1. SrFeCr2O8 in P-3m1, +2% uniaxial strain along [11-20], other dimensions held: mTASK total magnetic moment per atom 0.33 μB per atom